Simulation summary

Na<sub>4</sub>Ag<sub>2</sub>VCl<sub>8</sub> (space group I4/mmm, #139) by HSE06 hybrid DFT -> calculated least direct gap 2.81 eV
HfTi3Ir4 (space group I4/mmm) by r2SCAN meta-GGA -> bulk modulus 237 GPa
MgHf<sub>2</sub>N<sub>3</sub>F (space group R-3m, #166) by r²SCAN+rVV10 -> volume 11.4 Å³/atom
HfZr<sub>3</sub>Sn<sub>4</sub>O<sub>12</sub> (space group P1, #1), nitrogen-for-oxygen substitution by the study of a defect in HSE06 (in r²SCAN+rVV10's lattice) -> defect's acceptor level by HSE06, above the valence-band top 0.21 eV, defect's deepest level by HSE06, from the nearer band edge 0.21 eV
KSnO(AsO4) (space group Pna21) by r2SCAN meta-GGA -> net moment 0.00 μB/atom
Cd<sub>4</sub>Be<sub>3</sub>Si<sub>3</sub>O<sub>12</sub>Te (space group P-43n, #218) by r2SCAN meta-GGA -> bulk modulus 121 GPa
β-diarsenic tritelluride (space group R-3m, #166) by HSE06 hybrid DFT -> calculated least direct gap 0.56 eV; vs measured: As2Te3 (monoclinic, C2/m): band gap 1.0 eV (0 K)
LaCdAsSe (space group Pmmn, #59) by r²SCAN+rVV10 -> energy of formation -1.33 eV/atom
KCuHfSe<sub>3</sub> (100) surface (space group Pnma, #62) by r2SCAN meta-GGA -> surface energy 0.33 J/m2
MgMoN<sub>2</sub> (space group P6<sub>3</sub>/mmc, #194) by DD-RSH-CAM with spin-orbit coupling -> calculated excess of the least direct gap over the band gap by DD-RSH-CAM 1.05 eV
Cs<sub>2</sub>CaMgCl<sub>6</sub> (space group Fm-3m, #225) by r²SCAN+rVV10 -> shear modulus 20 GPa, Young's modulus 50 GPa
Ca<sub>2</sub>PdO<sub>3</sub> (space group Immm, #71) by r2SCAN meta-GGA -> density 4.95 g/cm³, energy above competing phases 59 meV/atom, cohesive energy 5.13 eV/atom
Ga$_{5}$Zn$_{4}$CsTe$_{3}$Se$_{3}$S$_{6}$ (space group P1, triclinic), (010) facet by r²SCAN+rVV10 -> surface energy 0.51 J/m2
CaPdO<sub>2</sub> (space group P4/mmm, #123) by r2SCAN meta-GGA -> net moment 0.00 μB/atom
NaLaCo2O5 (space group Pnma) by r²SCAN+U -> bulk modulus 156 GPa
Cu<sub>2</sub>Ti<sub>5</sub>O<sub>12</sub> (space group P2<sub>1</sub>/c, #14) by r²SCAN+U -> bulk modulus 201 GPa
TaGe2 (space group P6222), (10-10) surface by r2SCAN meta-GGA -> surface energy 1.63 J/m2
Ca4As2O (space group Pnma), (101) surface by r²SCAN+rVV10 -> surface energy 0.88 J/m2
Na<sub>7</sub>O<sub>2</sub>(PO<sub>4</sub>) (space group P2<sub>1</sub>, #4), (100) face by r2SCAN meta-GGA -> surface energy 0.53 J/m2
double perovskite lanthanum magnesium titanate (010) surface by r2SCAN meta-GGA (remark: on (010), C next to La, H to La and O) -> barrier to splitting gaseous CH4 in r2SCAN 0.92 eV, barrier to splitting adsorbed CH4 in r2SCAN 1.13 eV, transition-state energy for splitting CH4 in r2SCAN 0.92 eV
Os3As2S4 (space group P21/c), temperature: 300 by HSE06 hybrid DFT -> lattice thermal conductivity in its best direction at 300 K by the Boltzmann equation in HSE06 31.51 W/(m K), mean lattice thermal conductivity with one isotope of each element at 300 K by the Boltzmann equation in HSE06 30.30 W/(m K), share of the heat-carrying phonons' scattering that is by four-phonon collisions at 300 K by the Boltzmann equation in HSE06 1.7 %, free path beyond which half of the heat is carried at 300 K by the Boltzmann equation in HSE06 164.2 nm, lattice thermal conductivity along a at 300 K by the Boltzmann equation in HSE06 28.21 W/(m K), lattice thermal conductivity along b at 300 K by the Boltzmann equation in HSE06 30.51 W/(m K)
Cs<sub>6</sub>SnO (space group C2/m, #12) by r²SCAN+rVV10 -> shear modulus 1 GPa, Young's modulus 3 GPa
BeWO<sub>4</sub> (beryllium tungstate) (space group I-4, #82) by r²SCAN+rVV10 -> energy of formation -2.47 eV/atom
BaHfP2 (space group R-3m), (10-14) surface by r2SCAN meta-GGA -> work function 3.39 eV